DFT results

We ran r2SCAN on Na6Au2O (Fm-3m) and found that its gold 5d occupation number per atom is 9.9, its band center ε_5d − EF of occupied Au states is -4.06 eV, its oxygen 2p occupation number per atom is 5.4 and its band center ε_2p − EF of occupied O states is -2.42 eV.
We ran r²SCAN+U+rVV10 on NH4CrF4 (P42/mbc) and found that its nitrogen 2p occupation number per atom is 4.2, its N 2p-band center vs. VBM (occupied states) is -7.29 eV, its hydrogen 1s occupation number per atom is 0.4, its H 1s-band center vs. VBM (occupied states) is -7.31 eV, its chromium 3d occupation number per atom is 3.9 and its Cr 3d-band center vs. VBM (occupied states) is -2.02 eV.
We ran r2SCAN on Tb6Al3Si (I4/mcm) and found that its terbium 5d occupation number per atom is 2.1, its band center ε_5d − EF of occupied Tb states is -1.58 eV, its aluminum 3p occupation number per atom is 2.4, its band center ε_3p − EF of occupied Al states is -1.46 eV, its silicon 3p occupation number per atom is 3.1 and its band center ε_3p − EF of occupied Si states is -2.04 eV.
When Nb2V5Mo4 (P-1) is calculated with r2SCAN, the niobium 4d occupation number per atom is 4.4, the band center ε_4d − EF of occupied Nb states is -1.97 eV, the vanadium 3d occupation number per atom is 3.9, the band center ε_3d − EF of occupied V states is -1.37 eV, the molybdenum 4d occupation number per atom is 5.3 and the band center ε_4d − EF of occupied Mo states is -2.35 eV.
We ran r²SCAN+rVV10 on Cs2PbAt2Cl2 (I4/mmm) and found that its cesium 5p occupation number per atom is 6.0, its Cs 5p-band center vs. VBM (occupied states) is -7.68 eV, its lead 6s occupation number per atom is 1.9, its Pb 6s-band center vs. VBM (occupied states) is -6.84 eV, its lead 6p occupation number per atom is 1.5 and its astatine 6p occupation number per atom is 5.5.
We ran r2SCAN on Sc4IrCu2Ga (R-3m) and found that its gallium 4s occupation number per atom is 1.3, its band center ε_4s − EF of occupied Ga states is -6.63 eV, its gallium 4p occupation number per atom is 2.9 and its band center ε_4p − EF of occupied Ga states is -2.30 eV.
When BaPtAs2 (Cm) is calculated with r²SCAN+rVV10, the arsenic 4p occupation number per atom is 3.8 and the band center ε_4p − EF of occupied As states is -3.59 eV.
We ran r²SCAN+rVV10 on CsTl2NbO4 (Pmn21) and found that its cesium 5p occupation number per atom is 5.9, its Cs 5p-band center vs. VBM (occupied states) is -7.92 eV, its thallium 6s occupation number per atom is 1.7, its Tl 6s-band center vs. VBM (occupied states) is -3.82 eV, its thallium 6p occupation number per atom is 0.7 and its Tl 6p-band center vs. VBM (occupied states) is -3.17 eV.
When Sc6RuPd5 (Cmmm) is calculated with r2SCAN, the scandium 3d occupation number per atom is 1.7, the band center ε_3d − EF of occupied Sc states is -2.47 eV, the ruthenium 4d occupation number per atom is 7.6, the band center ε_4d − EF of occupied Ru states is -2.20 eV, the palladium 4d occupation number per atom is 9.3 and the band center ε_4d − EF of occupied Pd states is -3.78 eV.
When C14H10ClN3S (P-1) is calculated with r²SCAN+rVV10, the carbon 2p occupation number per atom is 2.7, the C 2p-band center vs. VBM (occupied states) is -4.99 eV, the hydrogen 1s occupation number per atom is 0.7, the H 1s-band center vs. VBM (occupied states) is -6.01 eV, the nitrogen 2p occupation number per atom is 3.3 and the N 2p-band center vs. VBM (occupied states) is -5.85 eV.
We ran r2SCAN on Li6OsO6 (R-3) and found that its osmium 5d occupation number per atom is 5.1, its Os 5d-band center vs. VBM (occupied states) is -5.39 eV, its oxygen 2p occupation number per atom is 5.1 and its O 2p-band center vs. VBM (occupied states) is -3.47 eV.
We ran r2SCAN on ZrTaP (Pnma) and found that its zirconium 4d occupation number per atom is 3.2, its band center ε_4d − EF of occupied Zr states is -2.67 eV, its tantalum 5d occupation number per atom is 4.2, its band center ε_5d − EF of occupied Ta states is -2.76 eV, its phosphorus 3p occupation number per atom is 3.6 and its band center ε_3p − EF of occupied P states is -4.99 eV.
When YbClF (P4/nmm) is calculated with r2SCAN, the fluorine 2p occupation number per atom is 5.6 and the F 2p-band center vs. VBM (occupied states) is -8.44 eV.
We ran r2SCAN on PtAlSi (F-43m) and found that its platinum 5d occupation number per atom is 9.0, its band center ε_5d − EF of occupied Pt states is -4.76 eV, its aluminum 3p occupation number per atom is 2.0, its band center ε_3p − EF of occupied Al states is -4.57 eV, its silicon 3p occupation number per atom is 2.8 and its band center ε_3p − EF of occupied Si states is -4.07 eV.
We ran r2SCAN on Ti4MnSb2 (I4/mcm) and found that its titanium 3d occupation number per atom is 2.9, its band center ε_3d − EF of occupied Ti states is -1.84 eV, its manganese 3d occupation number per atom is 5.8, its band center ε_3d − EF of occupied Mn states is -2.50 eV, its antimony 5s occupation number per atom is 1.6 and its band center ε_5s − EF of occupied Sb states is -9.94 eV.
We ran r²SCAN+rVV10 on RbAgPS3 (C2/m) and found that its rubidium 4p occupation number per atom is 6.0, its Rb 4p-band center vs. VBM (occupied states) is -9.91 eV, its silver 4d occupation number per atom is 9.8, its Ag 4d-band center vs. VBM (occupied states) is -3.39 eV, its phosphorus 3p occupation number per atom is 2.9 and its sulfur 3p occupation number per atom is 4.7.
We ran r²SCAN+rVV10 on Ag5Te6 (C2/m) and found that its silver 4d occupation number per atom is 9.8, its band center ε_4d − EF of occupied Ag states is -4.75 eV, its tellurium 5s occupation number per atom is 1.9, its band center ε_5s − EF of occupied Te states is -11.31 eV, its tellurium 5p occupation number per atom is 4.4 and its band center ε_5p − EF of occupied Te states is -2.72 eV.
We ran r²SCAN+U on ZnMn3Nb2O9 (P3c1) and found that its oxygen 2p occupation number per atom is 5.0 and its O 2p-band center vs. VBM (occupied states) is -3.78 eV.
When V6AuGa (Pm-3) is calculated with r2SCAN, the gallium 4p occupation number per atom is 2.8 and the band center ε_4p − EF of occupied Ga states is -2.93 eV.
When Pt6Sn2B (C2/m) is calculated with r2SCAN, the platinum 5d occupation number per atom is 9.0, the band center ε_5d − EF of occupied Pt states is -3.74 eV, the tin 5s occupation number per atom is 1.5, the band center ε_5s − EF of occupied Sn states is -8.10 eV, the tin 5p occupation number per atom is 2.4 and the band center ε_5p − EF of occupied Sn states is -4.99 eV.
When MgAl2Te4 (I-42m) is calculated with r²SCAN+rVV10, the aluminum 3p occupation number per atom is 1.8, the tellurium 5s occupation number per atom is 1.7, the Te 5s-band center vs. VBM (occupied states) is -10.76 eV, the tellurium 5p occupation number per atom is 4.6 and the Te 5p-band center vs. VBM (occupied states) is -2.12 eV.
When Ba7Nb(BO3)6 (R-3) is calculated with r2SCAN, the barium 5p occupation number per atom is 5.9, the Ba 5p-band center vs. VBM (occupied states) is -13.10 eV, the niobium 4d occupation number per atom is 2.8, the Nb 4d-band center vs. VBM (occupied states) is -4.93 eV, the boron 2p occupation number per atom is 1.0 and the B 2p-band center vs. VBM (occupied states) is -6.48 eV.
When Y4COS2 (P2/m) is calculated with r2SCAN, the yttrium 4d occupation number per atom is 1.8, the band center ε_4d − EF of occupied Y states is -3.54 eV, the carbon 2p occupation number per atom is 3.4, the band center ε_2p − EF of occupied C states is -2.48 eV, the oxygen 2p occupation number per atom is 4.9 and the band center ε_2p − EF of occupied O states is -5.85 eV.
When Bi2O2S (P-3m1) is calculated with r2SCAN, the bismuth 6s occupation number per atom is 1.9, the Bi 6s-band center vs. VBM (occupied states) is -8.94 eV, the bismuth 6p occupation number per atom is 1.5, the Bi 6p-band center vs. VBM (occupied states) is -3.82 eV, the oxygen 2p occupation number per atom is 5.0 and the O 2p-band center vs. VBM (occupied states) is -3.06 eV.
We ran r2SCAN on YMg2In (P4/mmm) and found that its yttrium 4d occupation number per atom is 2.6, its band center ε_4d − EF of occupied Y states is -1.33 eV, its indium 5s occupation number per atom is 1.4, its band center ε_5s − EF of occupied In states is -5.45 eV, its indium 5p occupation number per atom is 3.0 and its band center ε_5p − EF of occupied In states is -1.84 eV.
We ran r2SCAN on Ba4ScIr3O12 (R-3m) and found that its barium 5p occupation number per atom is 5.9, its band center ε_5p − EF of occupied Ba states is -12.09 eV, its scandium 3d occupation number per atom is 1.3, its band center ε_3d − EF of occupied Sc states is -3.88 eV, its iridium 5d occupation number per atom is 6.6 and its band center ε_5d − EF of occupied Ir states is -4.23 eV.
When MgPoO3 (Pnma) is calculated with r2SCAN, the polonium 6p occupation number per atom is 1.7, the Po 6p-band center vs. VBM (occupied states) is -4.33 eV, the oxygen 2p occupation number per atom is 5.2 and the O 2p-band center vs. VBM (occupied states) is -2.46 eV.
We ran r²SCAN+rVV10 on C12H10CuN4O11 (P-1) and found that its nitrogen 2p occupation number per atom is 2.6, its N 2p-band center vs. VBM (occupied states) is -6.28 eV, its hydrogen 1s occupation number per atom is 0.5 and its H 1s-band center vs. VBM (occupied states) is -6.59 eV.
We ran r2SCAN on Sr8TlIn2 (C2/m) and found that its indium 5p occupation number per atom is 3.8 and its band center ε_5p − EF of occupied In states is -0.96 eV.
We ran r2SCAN on TaNb6W (P4/mmm) and found that its tantalum 5d occupation number per atom is 3.9, its band center ε_5d − EF of occupied Ta states is -1.62 eV, its niobium 4d occupation number per atom is 4.3, its band center ε_4d − EF of occupied Nb states is -1.74 eV, its tungsten 5d occupation number per atom is 4.9 and its band center ε_5d − EF of occupied W states is -1.87 eV.
We ran r2SCAN on SrIr3B2 (P6/mmm) and found that its iridium 5d occupation number per atom is 8.0, its band center ε_5d − EF of occupied Ir states is -3.49 eV, its boron 2p occupation number per atom is 2.6 and its band center ε_2p − EF of occupied B states is -4.97 eV.
We ran r²SCAN+rVV10 on BaSr2SnSe4 (Imma) and found that its barium 5p occupation number per atom is 6.0, its Ba 5p-band center vs. VBM (occupied states) is -12.21 eV, its tin 5s occupation number per atom is 1.9, its Sn 5s-band center vs. VBM (occupied states) is -5.26 eV, its tin 5p occupation number per atom is 1.6 and its selenium 4p occupation number per atom is 5.2.